First-principles data

## a regular Si-Si bond with added 2 H near the interface of nitrided SiO2 on Si(001), 1.2 Å into the Si from interface 1
hybrid DFT (HSE06) results
remark: one site in one model; not checked against measurements
binding energy (positive if bound) relative to 2 separate atoms of interstitial H 8.6 Å into the Si (Fermi level at the VBM of Si): 1.93 eV
binding energy (positive if bound) relative to 2 separate atoms of interstitial H 8.6 Å into the Si (Fermi level at mid-gap of Si): 3.05 eV
binding energy (positive if bound) relative to 2 separate atoms of interstitial H 8.6 Å into the Si (Fermi level at the CBM of Si): 2.84 eV

## SnCuZr [#62], r2SCAN-optimized geometry with lattice parameters b < a < c
LAK results
average carrier speed at the Fermi level: 4.68 ×10⁵ m/s

## reaction SiHCl3(g) + SiH2Cl2(g) → SiHCl2SiHCl2(g) + HCl(g)
ωB97M-V//ωB97X-D3(BJ) results
remark: not checked against measurements
enthalpy barrier at 298 K with respect to the free reactants on the singlet potential energy surface: 267.1 kJ mol⁻¹

## gas-phase dissociative ionization e⁻ + OEt → HCHO⁺ + CH3 + 2 e⁻, parent molecule: ethoxyl radical
B2GP-PLYP-D3(BJ)//ωB97X-D3(BJ) results
remark: not checked against measurements; a structure keeps a stray imaginary mode
thermochemical reaction threshold ΔE(0 K): 11.31 eV

## SiO2 on Si0.75Ge0.25(001) coherently strained to Si, Si dangling bond (backed by two Si and one Ge, a centre of the Pb family) near the interface, 0.9 Å into the Si0.75Ge0.25 from interface 1, total charge 0, reaction: Si-H + H′2 → Si-H′ + HH′
RPBE results
remark: one path at one site in one model; the same calculation in HSE06 missed its lab check
initial-state energy E_IS referenced to the isolated neutral passivated dangling bond and H2(g): 0.36 eV
transition-state energy E_TS referenced to the isolated neutral passivated dangling bond and H2(g): 2.76 eV
ΔE of the final state (reference: passivated site alone at q = 0 and free H2): 0.49 eV

## amorphous SiO2 surface bearing 4.1 OH groups per nm², reaction O-[C2H6ClSi]* + MoO2Cl2 → O-MoOCl2(O[C2H6ClSi])* at a full inhibitor layer of dichlorodimethylsilane (bound by SiMe2Cl2 + H* → SiC2H6Cl* + HCl; 2.8 per nm²), less one molecule per cell,, in-plane cell area 1.45 nm², pressure of the gas 10 Pa
transition-state theory on r2SCAN+rVV10 results
remark: not checked against measurements; an unconfirmed saddle; one patch of a glass that a learned potential made; the slab has a lower form; with estimated vibrations
log10 of the forward prefactor in s⁻¹ at 400 °C, with the adsorbed state as the initial state: 13.2
log10 of the forward rate constant from the adsorbed state (s⁻¹) at 400 °C: -1.5

## the gas-phase dissociative electron attachment e⁻ + ZrCp → Zr⁻ + Cp
ωB97M-V//ωB97X-D3(BJ) results
remark: not checked against measurements; a ground state's spin is unsure; an atom's spin-orbit lowering may be too small
thermochemical reaction threshold ΔE(0 K): 3.69 eV

## CH3C(CH2)CH3 adsorbed on Si-terminated tetragonal WSi2(112)
RPBE//rev-vdW-DF2 results
remark: the same calculation in rev-vdW-DF2 missed its lab check
adsorption energy E_ads (negative = bound): -0.29 eV
formation energy relative to CH4(g) and H2(g): 3.38 eV

## 180° wall between polar domains on the (10-10) plane of wurtzite Al0.796La0.204N, inversion domain boundary of zigzag IDB* type, one randomly generated alloy arrangement with 216 sites
HSE06 on r2SCAN+rVV10 geometries results
remark: not checked against measurements
domain-wall energy: 134 mJ/m²
average domain wall migration barrier per unit area for a one-step advance of a flat wall: 485 mJ/m²

## 2H-MoTe2 (space group P63/mmc) with Nb replacing 3.12% of the Mo atoms (4.1×10²⁰ cm⁻³), layered bulk, periodic dopants (q = 0), undoped r2SCAN+rVV10 cell, w/o SOC
r2SCAN on r2SCAN+rVV10 geometries results
remark: not checked against measurements; the sampled k-points may miss some valleys
E_V − E_F: 0.095 eV
ε_c − ε_F: 0.955 eV

## hcp Pb [P63/mmc], (0001) top surface, current along [11-20], single crystal with fully diffuse surfaces
r2SCAN + a Boltzmann size-effect model results
remark: the phonons aren't converged; the lattice has imaginary phonons at 295 K in one or more functionals
film resistivity ρ at t = 5 nm, T = 295 K: 35.9 uOhm cm
film resistivity ρ at t = 10 nm, T = 295 K: 31.6 uOhm cm
film resistivity ρ at t = 20 nm, T = 295 K: 29.5 uOhm cm

## product adduct in the gas-phase ligand-exchange reaction of HfF4 with Si2H6 to give HfHF3 and SiH3SiH2F, multiplicity: singlet
PBE0-D3(BJ)//ωB97X-D3(BJ) results
remark: not checked against measurements
enthalpy relative to the separated reactants at 298 K: 60.9 kJ mol⁻¹

## rutile-based superlattice of TiO2 and GeO2 layered parallel to the (001) plane, sublayers of 5 and 1 cation planes, respectively, stress-free C2/m structure
DD-PBE0 on r2SCAN+rVV10 geometries results
remark: not checked against measurements
theoretical VBM–CBM gap: 3.08 eV

## α-Al2O3(0001) slab with a fluorinated surface holding 10.2 F per nm², ligand transfer F* + Hacac → acac* + HF, which hands acac to a top Al atom (originally bonded to 2 O and 2 F), 1.37 nm² surface cell
r2SCAN+rVV10 results
remark: this method missed its lab check on barriers; the starting site has a lower form
intrinsic barrier from the adsorbed state: 0.75 eV
transition state energy with respect to the separated reactants: -1.15 eV
E_TS − E_products(ads): 0.59 eV

## a free-standing (-111) film of 5 cation layers cut from monoclinic (P21/c) HfO2, with 4 HF taken up on each face per 44 Å² cell
one-shot HSE06 on r2SCAN+rVV10 orbitals and geometries results
remark: not checked against measurements; sensitive to the arrangement of H; the k-mesh can miss a band edge
E_vac − E_VBM averaged over both surfaces: 7.46 eV
mean electron affinity of the two faces: 1.56 eV
theoretical VBM–CBM gap (counting any surface states): 5.91 eV

## 4H-SiC(0001), with one H on each top Si atom, Mo(CO)6 adsorbed, 0.98 nm² cell
ωB97M-V//r2SCAN+rVV10 results
remark: not checked against measurements; on the hexagonally stacked one of this polytype's two terraces
molecular adsorption energy (negative if bound): -0.36 eV

## aqueous reaction with reactants NH2OH and Si(OH)(NHSiH3)3 and products Si(OH)(ONH2)(NHSiH3)2 and SiH3(NH2), undissociated species, c = 1 mol/L, pure H2O as implicit solvent only
ωB97M-V/SMD//B3LYP-D4 results
remark: checked against only a few measurements
reaction free energy at 25 °C: -25.4 kJ mol⁻¹
change in electronic energy on reaction: -20.9 kJ mol⁻¹

## TiN(100) (clean surface), H2 adsorbed, in-plane cell area 1.16 nm², pressure of the gas 10 Pa
transition-state theory on rev-vdW-DF2//r2SCAN+rVV10 results
remark: not checked against measurements
log10 θ_eq of the intact molecule at 250 °C, neglecting reactions: -8.7

## the hcp Ru(0001) / C49 ZrSi2(001) junction, listed from the bottom up, matched at 17:4 surface cells, strained by up to 1.9%, each crystal's close-packed rows turned from the last one's by 11°
DFT-PBEsol results
remark: the same calculation in r2SCAN missed its lab check; an idealized interface
W_adh, ZrSi2 on Ru: 3.86 J/m2

## reaction CH* → C* + H* on Ru/Si-terminated CsCl-type RuSi(110)
RPBE//rev-vdW-DF2 results
remark: the surface itself rearranges
forward activation barrier from the adsorbed reactant: 1.19 eV

## the second transition state in the aqueous cleavage of the Si-O bond of Si(OH)3-OSi(OH)3 (a cluster model of SiO2) by two HF, 3 further explicit waters, etchant at 1 mol/L, its parts already together, associative path; at this point: Si-O breaks and 2 H transfers
ωB97M-V/SMD//B3LYP-D4 results
bond order (Wiberg) of the Si–O linkage to the departing fragment: 0.20
intrinsic atomic orbital (IAO) charge on the Si center: 1.97 e
partial charge on the leaving oxygen from intrinsic atomic orbital analysis: -0.89 e

## oxygen vacancy with incorporated chlorine near the interface between amorphous Al2O3 and the amorphous InGaZnO4 beneath it, distance from interface 1 into the amorphous InGaZnO4: 2.4 Å
DFT (r2SCAN) results
remark: one site in one model; shallow levels aren't counted
Fermi-level-independent charge state in the band gap of amorphous InGaZnO4: 1 e

## surface reaction CH3CHC(O)CHCCHCHCH_ads → CH3CHC(O)CHCCHCHC_ads + H_ads on single-crystal Ru(0001)
rev-vdW-DF2 results
C-H bond length in the transition state (breaking bond): 1.59 Å
magnitude of the TS imaginary frequency with the slab atoms held fixed: 811 cm⁻¹
net adsorbate charge at the transition state from Bader analysis: -1.39 e
zero-point energy correction to the forward activation energy: -0.11 eV

## a-GaZnO (Ga:Zn = 2:1), Ga atom (neighbours O at 1.79, 1.83, 1.84 and 1.91 Å; nearest metal Ga at 2.68 Å; 4.39 Å from the defect) at an O vacancy (charge +1; the missing O was bonded to 3 Ga; nearest metals Ga at 1.7 Å, Ga at 2.4 Å, Zn at 3.3 Å, Zn at 3.4 Å and Ga at 3.5 Å)
LAK on r2SCAN geometries results
remark: not checked against measurements; a learned potential made the glass; the isotropic part lacks core polarization; this form is never the stable one in HSE06
isotropic ⁶⁹Ga hyperfine interaction A_iso: 75.5 MHz
⁶⁹Ga hyperfine tensor principal component with the smallest absolute value: 72.4 MHz
intermediate-magnitude ⁶⁹Ga A-tensor principal component: 72.5 MHz
largest-magnitude principal value of the ⁶⁹Ga hyperfine tensor: 81.6 MHz

## gaseous HfCl3(OSiMe3), name: trichloro(trimethylsiloxo)hafnium
B2GP-PLYP-D3(BJ)//ωB97X-D3(BJ) results
remark: not checked against measurements
first vertical ionization energy: 10.66 eV
ionization energy (adiabatic): 9.56 eV
EA (adiabatic): 0.63 eV
vertical detachment energy of the anion: 2.09 eV

## solid Sn(tBu)2(OAc)2, molecular solid crystallizing in P21/c, primitive cell containing 4 formula units
r2SCAN-D4//rev-vdW-DF2 results
remark: the same calculation in rev-vdW-DF2 missed its lab check on differences between like compounds
static-lattice sublimation energy: 101.7 kJ mol⁻¹
molar enthalpy of sublimation at T = 298 K, taken as the electronic sublimation energy minus 2RT: 96.8 kJ mol⁻¹
D4 dispersion correction to the static sublimation energy: 63.6 kJ mol⁻¹

## a-Si3N4 with 4.3 NH2/nm² and 4.3 NH/nm², reaction N-H* + Ru(tmm)(CO)3 → N-Ru(CO)3(tmm·H)* (Ru(tmm)(CO)3 = tricarbonyl(trimethylenemethane)ruthenium) at a full inhibitor layer of butyltrihydroxysilane (bound by Si(nBu)(OH)3 + NH2* → SiC4H11O3* + NH3; 3.4 per nm²), less one molecule per cell,, in-plane cell area 1.16 nm², pressure of the gas 10 Pa
transition-state theory on HSE06-D3(BJ)//r2SCAN+rVV10 results
remark: not checked against measurements; its edge-sharing tetrahedra may be unusually reactive; one patch of a glass that a learned potential made; the reference layer relaxed to a lower form; the slab has a lower form; with estimated vibrations
log10 of the forward rate constant from the adsorbed state (s⁻¹) at 250 °C: -6.9

## the reaction Al(acac)Cl2* → AlCl2* + acac* on Al/Co-terminated CoAl(110), acac: acetylacetonate
harmonic transition-state theory on rev-vdW-DF2 results
remark: this method missed its lab check on barriers
log10 of the forward rate constant in s⁻¹ at 200 °C: 4.7
log10 of the forward rate constant in s⁻¹ at 300 °C: 6.2
log10 of the forward rate constant in s⁻¹ at 400 °C: 7.2
log₁₀(k_−1/s⁻¹), reverse step, per site with θ = 1 for each reacting adsorbate, T = 300 °C: 11.1
log10 of the reactive sticking coefficient at 300 °C: 0.0

## breakup of surface-bound Ti(N(CH3)2)Cl2 into TiCl2 and N(CH3)2 adsorbates on aluminum-terminated gamma-TiAl(110)
rev-vdW-DF2 results
Ti-N bond length in the transition state (breaking bond): 3.32 Å
magnitude of the TS imaginary frequency with the slab atoms held fixed: 116 cm⁻¹
net adsorbate charge at the transition state from Bader analysis: -1.28 e
zero-point energy correction to the forward activation energy: -0.03 eV

## gas-phase reaction TaCl3(OiPr)2 → TaCl2(OiPr)2 + Cl
r2SCAN-D4//PBE0-D3(BJ) results
bond dissociation energy at 298 K (as an enthalpy): 415.1 kJ mol⁻¹

## the gas-phase dissociative electron attachment e⁻ + SiH(NEt2) → Si(NEt2)⁻ + H
r2SCAN-D4//ωB97X-D3(BJ) results
remark: not checked against measurements; a ground state's spin is unsure
thermochemical reaction threshold ΔE(0 K): 2.77 eV

## W adatom on free-standing O-doped 1H-TaS2 monolayer (one upper-face S replaced by O), at the saddle point for penetration through the sheet
rev-vdW-DF2 results
height above the mid-plane of the sheet: -0.30 Å
Bader charge of W: 1.00 e
Hirshfeld magnetic moment of W: 0.00 μ_B
net magnetic moment (spin): 0 μ_B
nearest-neighbour W–O distance: 1.98 Å
nearest-neighbour W–S distance: 2.26 Å